Simulation summary

Task: estimate the transition-state theory on rev-vdW-DF2//r²SCAN+rVV10 result for Mo(C6H6)2 adsorbed on a full inhibitor layer of acetylacetone (enol) (bound by Hacac + NH2* → C5H7O2* + NH3; 3.4 per nm²) on amorphous Si3N4 with 4.3 NH2 and 4.3 NH per nm² (1.16 nm² cell) (remark: not checked against measurements; a structure isn't fully relaxed; one patch of a glass that a learned potential made; the slab has a lower form; with estimated vibrations).
Answer: Arrhenius activation energy of molecular desorption at 250 °C 0.43 eV, log10(k_des/s⁻¹) for molecular desorption at 150 °C 11.3, log10(k_des/s⁻¹) for molecular desorption at 250 °C 12.3 and log10(k_des/s⁻¹) for molecular desorption at 350 °C 12.9